Simulation summary

Formula & Space group & System & Theory & Remark & Spin-up residual resistivity (spin parallel to the initial moments) [μΩ·cm] & Spin-down residual resistivity (spin antiparallel to the initial moments) [μΩ·cm] \\
\hline
Co & P6$_3$/mmc, No. 194 & N atoms dispersed at random in the lattice interstices, 6.2 defects per 100 lattice sites, initialized ferromagnetically, no phonons, orientationally averaged & LDA + Kubo-Greenwood on PBEsol geometries & not checked against measurements; functionals differ widely on it & 85 & 87 \\